Calculated properties

r2SCAN+rVV10 gives monoclinic Bi3AsSe2 (C2/c) a colour CIELAB (L*) of 90, a colour CIELAB (a*) of -1, a colour CIELAB (b*) of -1 and a colour CIELAB (C*) of 1.
r2SCAN+U gives orthorhombic BaSrCu3AmO7 (Pmm2) a magnetic moment of 0.00 μB/atom.